Simulation summary

Q: What does PBE0-1/3 give for Zn2PBr in I-42d?
A: The calculated Eg is 3.96 eV.

Task: estimate the HSE06 hybrid DFT result for the (010) surface of LaCrS3 in Pnma (5.7 Å film).
Answer: ionization energy 5.90 eV

Q: What does HSE06 hybrid DFT give for the W7Co6 (10-11) surface in #166 (8.1 Å thick)?
A: The calculated Eg is 0.00 eV.

Q: What does DFT (PBEsol) give for Mn3Sn2 in #166 (remark: not the ground state)?
A: The bulk modulus K is 119 GPa.

Task: estimate the DFT (PBEsol) result for a neutral vacancy on the Ga sublattice (V(Ga)) in Mg2Ir2Ga in #127 (40-atom simulation cell).
Answer: density of electronic states g(E) within roughly 0.4 eV on either side of the Fermi level 0.406 states/eV per atom

Q: What does DFT-LDA give for W3MoS7Te in #156?
A: The calculated largest energy gap near the Fermi level is 0.292 eV and the calculated electronic gap between occupied and empty levels is 0.292 eV.

Q: What does DFT-LDA give for a Sn substitutional on Se (Sn(Se)) in β-InSe (on 1 of 16 sublattice sites) (remark: doubtful: it includes the strain energy of another functional's geometry)?
A: The substitution energy E_sub is 2.57 eV.

Task: estimate the r2SCAN meta-GGA result for AgCrTiS4 in P2/m.
Answer: maximum site-projected spin moment 2.814 Bohr magnetons